At the DFT-LDA level, SnZn3S4 in P-43m shows a V/N of 21.6 Å³ per atom.

At the r²SCAN level, the Ba-Sr-Ag-In compound BaSrAg6In in P3m1 shows a V/N of 24.1 Å³ per atom.

According to SOGGA, the Ni-Pd-Tl compound NiPd2Tl in P4/mmm has a V/N of 15.0 Å³ per atom.

According to GGA-PBEsol, IrRuO4 in P21/c has a V/N of 9.5 Å³ per atom.

At the MACE-MPA-0 (machine-learned potential) level, TlGaO2 in Ima2 shows a V/N of 16.6 Å³ per atom.

At the r²SCAN+SOC level, IrCu in Fddd shows a V/N of 13.0 Å³ per atom.

According to r²SCAN, the lanthanum yttrium arsenide LaY5As6 in C2/m has a V/N of 25.5 Å³ per atom.

At the r²SCAN level, Cd2Ge2P3As in C2 shows a V/N of 23.1 Å³ per atom.

At the GGA-PBEsol level, the potassium calcium arsenide KCaAs in P4/nmm shows a V/N of 32.5 Å³ per atom.

According to GGA-PBEsol, the Pt-Ga-Al compound PtGaAl4 in I41/amd has a V/N of 17.5 Å³ per atom.

At the HSE level, GaAgOS in P21/c shows a V/N of 18.7 Å³ per atom.

According to r²SCAN+rVV10, CdPb2O2Br2 in C2/m has a V/N of 22.9 Å³ per atom.

According to GGA-PBEsol, NaLiMnI2Br2 in C2 has a V/N of 32.2 Å³ per atom.

According to MACE-MPA-0+D3(BJ) (machine-learned potential), PtK2IBr3 in Amm2 has a V/N of 35.5 Å³ per atom.

According to r²SCAN, the aluminum silicide Al12Si in Im-3 has a V/N of 16.5 Å³ per atom.

At the HSE level, the Ta-Nb compound Ta5Nb in R-3m shows a V/N of 18.5 Å³ per atom.

According to PET-OMat-S (machine-learned potential), the iron lead germanide Fe3PbGe2 in P6/mmm has a V/N of 15.9 Å³ per atom.

At the GGA-PBEsol level, the cadmium mercury zinc telluride CdHg2Zn2Te5 in I-4m2 shows a V/N of 31.7 Å³ per atom.

According to GGA-PBEsol, the Pd-Ag-Au-Zn compound Pd4AgAu3Zn2 in Amm2 has a V/N of 15.1 Å³ per atom.

At the r²SCAN level, the Co-Cu-Al compound CoCu2Al4 in C2/m shows a V/N of 13.2 Å³ per atom.

At the rev-vdW-DF2 level, the zirconium tin molybdenum selenide Zr2SnMo3Se12 in P312 shows a V/N of 22.7 Å³ per atom.

At the GGA-PBEsol level, the Ta-Nb-Co compound Ta3Nb5Co8 in Cm shows a V/N of 13.9 Å³ per atom.

According to r²SCAN, the Co-Ir-Al-Ga compound Co3IrAlGa3 in Pmmm (remark: doubtful: the cells may be in different spin or electronic states, so their differences needn't come from the stated change) has a V/N of 12.1 Å³ per atom.

According to r²SCAN, Zr3N2 in Immm has a V/N of 14.7 Å³ per atom.